Computed values

CaSeO3 (Pnma, orthorhombic) / r2SCAN+rVV10 / density 3.92 g/cm³ / energy above competing phases 25 meV/atom / cohesive energy 4.76 eV/atom
WGe2 (I4/mmm, tetragonal) / r2SCAN / formation energy 0.13 eV per atom
AlSiTe (R-3m, rhombohedral) / HSE06 / calculated band gap 1.46 eV
Sc5SiS4(001) surface (I4/m, tetragonal) / r2SCAN / surface energy 0.69 J/m²
Mg2Ga4Sn(301) surface (I4/mmm, tetragonal) / r2SCAN / surface energy 0.65 J/m²
Ca3NdCu2Al2O10 (P2_1, monoclinic) / r2SCAN / shear modulus 59 GPa / Young's modulus 155 GPa
HgTe (Pa-3, cubic) / r2SCAN+rVV10 / magnetic moment 0.00 μB per atom
Fe2Al2SiB6(061) surface (Cmmm, orthorhombic) / PBEsol / surface energy 1.66 J/m²